Calculated properties

At the LDA level, a 2D form of trigonal GeSSe (space group P3m1) (4-layer-thick film) shows an energy of cleavage of 0.20 J m⁻². According to HSE, the (11-20) surface of Zn5S3Se2 (space group R3m) (7.6 Å film) has a theoretical Eg of 3.58 eV. According to HSE06@PBE, a 2D form of ordered W0.5Mo0.5Te2 has a VBM depth below vacuum of 4.85 eV. According to GGA-PBEsol, the (010) facet of lautite (CuAsS) (3.8 Å thick film) has a VBM depth below vacuum of 5.04 eV. At the r²SCAN level, Sb substituting for Sn (SbSn) in trigonal ordered Sn0.25Ge0.75 (space group P3m1) (11.1% Sb substitution) shows a lattice constant a of 4.168 angstrom, a c-axis length of 6.889 angstrom, a mean distance between the dopant and its 4 nearest neighbours of 2.653 angstrom and a ΔV/V (per-atom volumes) of 0.367 %. According to GGA-PBE, a (100)-oriented film of Zr3Si2 (film thickness ~11 Å) has a work function Φ of 3.54 eV. According to HSE06@PBE, the (010) facet of orthorhombic Zn3S2Se (space group Imm2) (5.8 Å thick film) has a theoretical direct band gap of 3.112 eV. According to GGA-PBEsol, the (110) facet of monoclinic calcium metavanadate (space group C2/m) (6.8 Å thick film) has an average nearest-neighbor distance of 1.752 angstrom, a film thickness measured between the outermost atomic centers of 5.928 angstrom and a minimum interatomic distance of 1.638 angstrom.